Simulation summary

Q: What does LAK give for WTiN₂ in P3m1, trigonal?
A: The DOS at the Fermi level is 0.543 states/eV per atom.

Task: estimate the AM05 result for Sn₄CuAu₃ in P3̄m1, trigonal (biaxially strained by -1% in the (0001) plane).
Answer: DOS at the Fermi level 0.336 states/eV per atom, strain energy Es 1.787 meV atom⁻¹ and mean biaxial stress (tension positive) -1.573 GPa

Q: What does optB88-vdW give for C15 MgZn₂?
A: The DOS at the Fermi level is 0.253 states/eV per atom.

Task: estimate the DFT-r2SCAN result for Sn2Pb3Ge5 in R3m.
Answer: DOS at the Fermi level 0.078 states/eV per atom

When Fe (Im-3m) is measured, the ordered moment is 2.175 μB (α, for Fe, 300 K, spin moment).
Task: estimate the WC result for bcc Fe in Im3̄m, cubic.
Answer: DOS at the Fermi level 0.932 states/eV per atom, mean magnitude of the group velocity on the Fermi surface 4.329 10⁵ m/s, spin polarisation in the vicinity of the Fermi level 43.80 % and maximum local spin moment 2.109 μ_B

Task: estimate the DFT (LDA) result for MgCu2-type ZrZn₂.
Answer: DOS at the Fermi level 1.589 states/eV per atom

Task: estimate the rev-vdW-DF2+U result for Pr2CoTiO6 in Fm-3m.
Answer: DOS at the Fermi level 1.489 states/eV per atom, spin polarisation in the vicinity of the Fermi level 93.14 % and maximum local spin moment 2.284 μ_B

Task: estimate the r2SCAN+D3(BJ)-ATM+SOC result for ZrTaNbVC₄ in R3m, rhombohedral (biaxially strained by +2% in the (0001) plane).
Answer: DOS at the Fermi level 0.437 states/eV per atom